crystal; case; method; remark; ¹⁷O isotropic hyperfine coupling constant [MHz]; smallest-magnitude principal value of the ¹⁷O hyperfine tensor [MHz]; principal ¹⁷O HFCC (middle in magnitude) [MHz]; largest-magnitude principal component of the oxygen-17 hyperfine interaction [MHz]
InGaZnO₄ in the amorphous state; "O atom (neighbours Ga at 1.80 Å (which has 3 O), Ga at 1.86 Å (5 O), Zn at 2.00 Å (4 O); 3.19 Å from the defect) at an O vacancy holding one H (charge 0; as H on metal; the missing O was bonded to 2 Ga and 1 Zn; nearest metals Ga at 1.7 Å, Ga at 1.8 Å, Zn at 2.0 Å, Zn at 3.8 Å and In at 3.8 Å)"; HSE06 on r2SCAN geometries; "not checked against measurements; a learned potential made the glass; it may ionize in a larger cell; this form is never the stable one in HSE06"; -58.7; -43.9; -44.4; -87.8
Ga-Zn-O in the amorphous phase (Ga:Zn at. ratio 5:1); "O atom (neighbours Ga at 1.86 Å (which has 4 O), Ga at 1.90 Å (3 O), Ga at 1.92 Å (5 O); 3.07 Å from the defect) at an O vacancy holding one H (charge 0; as H on metal; the missing O was bonded to 3 Ga and 1 Zn; nearest metals Ga at 1.6 Å, Ga at 1.9 Å, Ga at 2.0 Å, Zn at 2.6 Å and Ga at 3.5 Å)"; LAK on r2SCAN geometries; "not checked against measurements; a learned potential made the glass; this form is never the stable one in HSE06"; -62.5; -48.2; -48.9; -90.3